First-principles data

With r²SCAN+rVV10, we obtain for OsCp2 adsorbed on α-cristobalite SiO2(101) with 4.9 single silanols per nm² (coverage 0.61 per nm², intact) a nearest nonbonded approach of adsorbate Os to surface H of 2.58 Å and a largest adsorption-induced change in Os-C bond length of 0.020 Å.